* beryllium cadmium zinc oxide (BeCdZn2O4) (R3m, No. 160): MGGAC harmonic average of the effective mass of holes over crystal directions 0.824 mₑ
* Al2TeS (C2/m): rev-vdW-DF2 harmonic average of the effective mass of holes over crystal directions 0.423 mₑ, Voigt–Reuss–Hill shear modulus 13.13 GPa, E_VRH 34.02 GPa, ω_max(Γ) of the simulation cell 450.5 1/cm, energy relative to the composition-weighted average of AlTe and AlS in their P-3m1 forms 38.98 meV atom⁻¹, ν_VRH 0.295
* BaGa2S2Te2 (Cccm, No. 66): r²SCAN+D3(BJ)-ATM harmonic average of the effective mass of holes over crystal directions 0.654 mₑ
* Zn3SeTe2 (Cc, No. 9): r2SCAN harmonic average of the effective mass of holes over crystal directions 0.246 mₑ, Voigt–Reuss–Hill shear modulus 26.70 GPa, E_VRH 68.81 GPa, ν_VRH 0.288, longitudinal wave velocity of the polycrystalline aggregate 4.028 km s⁻¹, transverse sound velocity vt of the polycrystalline aggregate 2.196 km s⁻¹
* Mg2CdZnSeS3 (Cm, No. 8): vdW-DF-C09 (remark: doubtful) harmonic average of the effective mass of holes over crystal directions 0.547 mₑ
* MgCdHgS3 (Cm): LDA harmonic average of the effective mass of holes over crystal directions 0.316 mₑ
* HfSn3S6Se2 (C2/m): AK13 (remark: doubtful) harmonic average of the effective mass of holes over crystal directions 1.114 mₑ
* InGaAs2O8 (Immm, No. 71): HISS harmonic average of the effective mass of holes over crystal directions 1.419 mₑ, Voigt–Reuss–Hill shear modulus 118.0 GPa, E_VRH 302.2 GPa, ω_max(Γ) of the simulation cell 885.1 1/cm, energy relative to the composition-weighted average of GaAsO4 and InAsO4 in their Cmmm forms 24.17 meV atom⁻¹, ν_VRH 0.281